Calculations on wurtzite ZnO with Cd on 33.3% of the cation sites (stress-free, one quasi-random Zn32Cd16O48 cell) with DFT (PBEsol) (remark: the same calculation in HSE06 missed its lab check) yield a calculated band gap (counting any defect levels) of 0.21 eV.

With r2SCAN+rVV10, we obtain for an antiparallel bilayer of InSe in AbbA CbbC stacking (stacking listed bottom to top, anions in uppercase) (remark: not checked against measurements) a calculated band gap of 1.51 eV.

Calculations on vacancy-compensated Yb-doped Hf0.5Zr0.5O2 (monoclinic, P21/c) with 18.8% Yb on cation sites and 4.69% vacancies on O sites (no applied stress, one SQS realization with cell contents Hf13Zr13Yb6O61) with HSE06 on r2SCAN+rVV10 geometries (remark: not checked against measurements; the monoclinic phase is strongly distorted; 4f levels left out) yield a calculated band gap (counting any defect levels) of 5.23 eV.

With DFT (PBEsol), we obtain for wurtzite GaN with Sc on 8.33% of the cation sites ((0001) film at -2% biaxial strain, one quasi-random Ga44Sc4N48 cell) (remark: the same calculation in HSE06 missed its lab check) a calculated band gap (counting any defect levels) of 2.17 eV.

Calculations on polar orthorhombic (Pca21) ZrO2 with Ge on 6.25% of the cation sites ((111) film at -2% biaxial strain, one quasi-random Zr30Ge2O64 cell, uniform polarization reversal through the tetragonal structure) with HSE06 on r2SCAN+rVV10 geometries yield a calculated band gap (at the transition state) of 5.55 eV.

With DFT (PBEsol), we obtain for anatase TiO2 with 1 La for Ti and 1 V for Ti in 8 formula units (lowest arrangement found, stress-free, space group P1) (remark: not checked against measurements; functionals give different space groups) a calculated band gap of 1.98 eV.

Calculations on polar orthorhombic (Pca21) ZrO2 with Ce on 3.12% of the cation sites (fully relaxed, one Zr31CeO64 SQS, uniform switching through the tetragonal P4_2/nmc structure) with HSE06 on r2SCAN+rVV10 geometries yield a calculated band gap (at the transition state) of 4.18 eV.

Calculations on V,N-codoped polar orthorhombic Hf0.5Zr0.5O2 (Pca2₁) with V on 12.5% of cation sites and N on 6.25% of anion sites (no applied stress, one SQS realization with cell contents Hf14Zr14V4O60N4) with hybrid DFT (HSE06) (remark: not checked against measurements; the polar phase is strongly distorted) yield a calculated band gap (counting any defect levels) of 3.85 eV.